Task: estimate the r2SCAN result for Sc$_3$ZrC$_2$S$_2$ (P3m1).
Answer: electron occupation of the 3d subshell per scandium atom 1.7, electron occupation of the 4d subshell per zirconium atom 2.8, electron occupation of the 2p subshell per carbon atom 3.5, band center ε_2p − E$_F$ of occupied C states -2.52 eV, electron occupation of the 3p subshell per sulfur atom 4.8 and band center ε_3p − E$_F$ of occupied S states -4.53 eV

Q: What does r2SCAN+U give for KNi$_3$(PO$_4$)(P$_2$O$_7$) (P2$_1$/c)?
A: The electron occupation of the 3p subshell per potassium atom is 6.0, the barycentre of the filled part of the K 3p band referenced to the valence band edge E$_v$ is -11.05 eV, the electron occupation of the 3d subshell per nickel atom is 8.2, the barycentre of the filled part of the Ni 3d band referenced to the valence band edge E$_v$ is -2.45 eV, the electron occupation of the 3p subshell per phosphorus atom is 1.1 and the barycentre of the filled part of the P 3p band referenced to the valence band edge E$_v$ is -5.54 eV.

Q: What does r2SCAN give for NbCo$_4$Ag (F$\bar{4}$3m)?
A: The electron occupation of the 4d subshell per niobium atom is 4.5, the band center ε_4d − E$_F$ of occupied Nb states is -2.82 eV, the electron occupation of the 3d subshell per cobalt atom is 7.8, the band center ε_3d − E$_F$ of occupied Co states is -2.86 eV, the electron occupation of the 4d subshell per silver atom is 9.7 and the band center ε_4d − E$_F$ of occupied Ag states is -5.53 eV.

Task: estimate the r2SCAN result for Ti$_2$TaW$_6$ (C2/m).
Answer: electron occupation of the 3d subshell per titanium atom 2.9, band center ε_3d − E$_F$ of occupied Ti states -1.60 eV, electron occupation of the 5d subshell per tantalum atom 4.0, band center ε_5d − E$_F$ of occupied Ta states -2.22 eV, electron occupation of the 5d subshell per tungsten atom 5.0 and band center ε_5d − E$_F$ of occupied W states -2.35 eV

Task: estimate the r2SCAN result for Ba2ScPd3As4 (P-4m2).
Answer: electron occupation of the 5p subshell per barium atom 6.0, band center ε_5p − E$_F$ of occupied Ba states -13.38 eV, electron occupation of the 3d subshell per scandium atom 1.8, band center ε_3d − E$_F$ of occupied Sc states -1.94 eV, electron occupation of the 4d subshell per palladium atom 9.3 and band center ε_4d − E$_F$ of occupied Pd states -3.05 eV

Q: What does r2SCAN+rVV10 give for C$_{13}$H$_{16}$N$_4$O$_4$S (P$\bar{1}$)?
A: The electron occupation of the 2p subshell per carbon atom is 2.7, the barycentre of the filled part of the C 2p band referenced to the valence band edge E$_v$ is -5.32 eV, the electron occupation of the 1s subshell per hydrogen atom is 0.6, the barycentre of the filled part of the H 1s band referenced to the valence band edge E$_v$ is -6.15 eV, the electron occupation of the 2p subshell per oxygen atom is 4.6 and the barycentre of the filled part of the O 2p band referenced to the valence band edge E$_v$ is -4.02 eV.

Task: estimate the r2SCAN+U result for Ca2MnAl2Si3O12(OH) (P21/m).
Answer: electron occupation of the 3p subshell per silicon atom 0.9, barycentre of the filled part of the Si 3p band referenced to the valence band edge E$_v$ -4.82 eV, electron occupation of the 2p subshell per oxygen atom 5.2 and barycentre of the filled part of the O 2p band referenced to the valence band edge E$_v$ -3.23 eV

Q: What does r2SCAN give for LaY6Al2 (C2/m)?
A: The electron occupation of the 5d subshell per lanthanum atom is 2.3, the band center ε_5d − E$_F$ of occupied La states is -1.33 eV, the electron occupation of the 4f subshell per lanthanum atom is 0.1, the band center ε_4f − E$_F$ of occupied La states is -0.85 eV, the electron occupation of the 4d subshell per yttrium atom is 2.0 and the band center ε_4d − E$_F$ of occupied Y states is -1.18 eV.

Q: What does r2SCAN+U give for MnVSbO6 (Pbcn)?
A: The electron occupation of the 3d subshell per manganese atom is 5.1, the barycentre of the filled part of the Mn 3d band referenced to the valence band edge E$_v$ is -2.67 eV, the electron occupation of the 3d subshell per vanadium atom is 2.9, the barycentre of the filled part of the V 3d band referenced to the valence band edge E$_v$ is -4.58 eV, the electron occupation of the 5s subshell per antimony atom is 0.7 and the barycentre of the filled part of the Sb 5s band referenced to the valence band edge E$_v$ is -9.67 eV.

Q: What does r2SCAN+rVV10 give for orthorhombic Cs2GaScSe4 (Fddd, orthorhombic)?
A: The electron occupation of the 5p subshell per cesium atom is 6.0, the barycentre of the filled part of the Cs 5p band referenced to the valence band edge E$_v$ is -7.94 eV, the electron occupation of the 3d subshell per scandium atom is 1.7, the electron occupation of the 4s subshell per gallium atom is 1.0, the barycentre of the filled part of the Ga 4s band referenced to the valence band edge E$_v$ is -6.90 eV and the electron occupation of the 4p subshell per gallium atom is 1.8.

Q: What does r2SCAN give for Sr$_2$Sb$_2$O$_2$Se$_3$ (C2/m)?
A: The electron occupation of the 5s subshell per antimony atom is 1.7, the barycentre of the filled part of the Sb 5s band referenced to the valence band edge E$_v$ is -8.27 eV, the electron occupation of the 5p subshell per antimony atom is 1.9, the barycentre of the filled part of the Sb 5p band referenced to the valence band edge E$_v$ is -4.29 eV, the electron occupation of the 2p subshell per oxygen atom is 5.2 and the barycentre of the filled part of the O 2p band referenced to the valence band edge E$_v$ is -4.01 eV.

Task: estimate the r2SCAN+rVV10 result for Ca$_3$Cu (Cmcm).
Answer: electron occupation of the 3d subshell per copper atom 9.9 and band center ε_3d − E$_F$ of occupied Cu states -2.94 eV

Q: What does r2SCAN give for Sr$_2$Zn$_3$In$_4$Ga (P$\bar{4}$m2)?
A: The electron occupation of the 3d subshell per zinc atom is 10, the band center ε_3d − E$_F$ of occupied Zn states is -7.52 eV, the electron occupation of the 5s subshell per indium atom is 1.4, the band center ε_5s − E$_F$ of occupied In states is -5.66 eV, the electron occupation of the 5p subshell per indium atom is 2.8 and the band center ε_5p − E$_F$ of occupied In states is -2.55 eV.

Q: What does r2SCAN give for ThAgPO (P4/nmm)?
A: The electron occupation of the 6d subshell per thorium atom is 1.8, the barycentre of the filled part of the Th 6d band referenced to the valence band edge E$_v$ is -4.82 eV, the electron occupation of the 5f subshell per thorium atom is 0.6, the barycentre of the filled part of the Th 5f band referenced to the valence band edge E$_v$ is -3.49 eV, the electron occupation of the 4d subshell per silver atom is 9.8 and the barycentre of the filled part of the Ag 4d band referenced to the valence band edge E$_v$ is -5.12 eV.

Task: estimate the r2SCAN result for cubic Fe4P12Tb (Im-3, cubic).
Answer: electron occupation of the 5d subshell per terbium atom 2.2, band center ε_5d − E$_F$ of occupied Tb states -4.30 eV, electron occupation of the 3d subshell per iron atom 7.1, band center ε_3d − E$_F$ of occupied Fe states -1.40 eV, electron occupation of the 3p subshell per phosphorus atom 3.4 and band center ε_3p − E$_F$ of occupied P states -3.95 eV

Task: estimate the r2SCAN result for Y$_2$AuGa (Amm2).
Answer: electron occupation of the 4p subshell per gallium atom 2.6 and band center ε_4p − E$_F$ of occupied Ga states -1.78 eV

Q: What does r2SCAN give for Sr$_2$Au (Pnma)?
A: The electron occupation of the 5d subshell per gold atom is 9.9 and the band center ε_5d − E$_F$ of occupied Au states is -4.62 eV.

Task: estimate the r2SCAN result for Y$_3$Mg$_3$RhGa$_2$ (P$\bar{6}$2m).
Answer: electron occupation of the 4d subshell per yttrium atom 2.1, band center ε_4d − E$_F$ of occupied Y states -1.53 eV, electron occupation of the 4d subshell per rhodium atom 8.8, band center ε_4d − E$_F$ of occupied Rh states -2.00 eV, electron occupation of the 4s subshell per gallium atom 1.3 and band center ε_4s − E$_F$ of occupied Ga states -6.06 eV

Task: estimate the r2SCAN+rVV10 result for C$_{12}$H$_8$MnN$_6$O$_5$ (P$\bar{1}$).
Answer: electron occupation of the 3d subshell per manganese atom 5.2, barycentre of the filled part of the Mn 3d band referenced to the valence band edge E$_v$ -1.58 eV, electron occupation of the 2p subshell per carbon atom 2.3, barycentre of the filled part of the C 2p band referenced to the valence band edge E$_v$ -6.29 eV, electron occupation of the 2p subshell per oxygen atom 4.8 and barycentre of the filled part of the O 2p band referenced to the valence band edge E$_v$ -4.54 eV

Q: What does r2SCAN+rVV10 give for K$_4$Tl$_3$Cl$_8$ (C2/m)?
A: The electron occupation of the 3p subshell per potassium atom is 6.0, the band center ε_3p − E$_F$ of occupied K states is -11.89 eV, the electron occupation of the 6s subshell per thallium atom is 1.8, the band center ε_6s − E$_F$ of occupied Tl states is -3.48 eV, the electron occupation of the 6p subshell per thallium atom is 0.9 and the electron occupation of the 3p subshell per chlorine atom is 5.6.

Q: What does r2SCAN give for La2RuGa12 (P4/nbm)?
A: The electron occupation of the 5d subshell per lanthanum atom is 2.2, the band center ε_5d − E$_F$ of occupied La states is -2.51 eV, the electron occupation of the 4f subshell per lanthanum atom is 0.2, the band center ε_4f − E$_F$ of occupied La states is -1.50 eV, the electron occupation of the 4d subshell per ruthenium atom is 7.6 and the band center ε_4d − E$_F$ of occupied Ru states is -1.99 eV.

Q: What does r2SCAN+rVV10 give for CsSbS$_2$ (P2$_1$/c)?
A: The electron occupation of the 5p subshell per cesium atom is 6.0, the barycentre of the filled part of the Cs 5p band referenced to the valence band edge E$_v$ is -7.93 eV, the electron occupation of the 5s subshell per antimony atom is 1.8, the barycentre of the filled part of the Sb 5s band referenced to the valence band edge E$_v$ is -8.20 eV, the electron occupation of the 5p subshell per antimony atom is 2.5 and the electron occupation of the 3p subshell per sulfur atom is 4.8.

Task: estimate the r2SCAN result for CeYS$_2$F$_2$ (P4mm).
Answer: electron occupation of the 3p subshell per sulfur atom 4.7, band center ε_3p − E$_F$ of occupied S states -3.27 eV, electron occupation of the 2p subshell per fluorine atom 5.5 and band center ε_2p − E$_F$ of occupied F states -7.16 eV

Task: estimate the r2SCAN result for Ti$_8$ON$_4$ (P$\bar{4}$m2).
Answer: electron occupation of the 3d subshell per titanium atom 2.7, band center ε_3d − E$_F$ of occupied Ti states -2.51 eV, electron occupation of the 2p subshell per oxygen atom 4.9, band center ε_2p − E$_F$ of occupied O states -7.64 eV, electron occupation of the 2p subshell per nitrogen atom 4.2 and band center ε_2p − E$_F$ of occupied N states -5.54 eV